DFT results

Gd6MgSi2S14 (P3, no. 143) by PBE+U -> net magnetic moment μ 1.8 μB per atom